r²SCAN run on Mn4SnO8 (C2/m, No. 12), neutral O monovacancy (site 3 of 3), cell size N_atoms = 26 (remark: not the ground state) finished: mean outward relaxation of the nearest neighbours around the defect = 0.013 Å, largest displacement of a host atom = 0.398 Å
PBEsol+DMFT run on Fe4PtPd2Ni3 (P4mm, No. 99) finished: long-time d-shell moment in the paramagnet (maximum over sites) = 2.574 Bohr magnetons, largest instantaneous d-shell moment m_inst = 2.795 Bohr magnetons
r²SCAN+SOC run on W2Si (Fddd, No. 70), Si-site Ga, 1-in-12 replacement (remark: doubtful: it includes the strain energy of another functional's geometry) finished: ΔE_sub = 1.20 eV
HSE06 run on ZrCuSn (P6_3mc, No. 186) finished: DOS within ~0.4 eV of E_F = 0.307 states/eV per atom
PBEsol run on scandium digermanide (ScGe2) (C2/c, No. 15), neutral Ge monovacancy (site 2 of 3), cell size N_atoms = 48 finished: DOS within ~0.4 eV of E_F = 0.433 states/eV per atom
r²SCAN run on ilmenite-type ZnGeO3 (R-3), Se substituting for Ge, 1 in 8 finished: ΔE_sub = 5.14 eV
r²SCAN run on MgYCu2 (Fm-3m, No. 225), Cu-site Pd, x_Pd = 6.25% finished: unit cell dimension a = 6.624 Å, ⟨d_NN⟩ (dopant site, 8-fold coordination) = 2.879 Å, relative change in volume per atom = 0.299 %
PBEsol run on WCr2, (001) slab, film thickness ~13 Å finished: total magnetic moment per atom = 0.41 μB/atom
r²SCAN+SOC run on TaTi2C2Si (P-3m1), neutral Si-on-C antisite (next to 3 Ta and 3 Ti), 48-atom cell finished: DOS within ~0.4 eV of E_F = 0.266 states/eV per atom
HSEsol run on NiPdSi (P-62m, No. 189) finished: DOS within ~0.4 eV of E_F = 0.179 states/eV per atom
r²SCANh run on BaBi2O4 (C2/m, No. 12) finished: computed band-gap energy = 3.68 eV
PBEsol run on SnPt3Te8 (P-3m1, No. 164) finished: DOS within ~0.4 eV of E_F = 0.341 states/eV per atom, mixing energy relative to PtTe2 and SnTe2 in the P-3m1 structure = -0.461 meV/atom
EV93 run on Hf4AuSiC2 (Amm2) finished: computed band-gap energy = 0.00 eV
r²SCAN run on lithium azide (LiN3) (R-3m, No. 166), N-site O (1-fold site), 1-in-24 replacement (remark: doubtful: the cell's symmetry or starting geometry may have kept it from a lower structure) finished: highest spin magnetic moment among all atomic sites = 0.366 Bohr magnetons
PBEsol+SOC run on MgB4 (Pnma), Ta substituting for Mg, 1 in 8 (remark: doubtful: the moment doesn't fit the electron count, so bands are partly filled on this k-mesh) finished: computed energy separation between the highest filled and lowest empty states = 0.000 eV
HSE06 run on PtTeCl2 (P2_1/m, No. 11) finished: computed widest DOS gap near the Fermi level E_F = 2.119 eV, computed energy separation between the highest filled and lowest empty states = 2.119 eV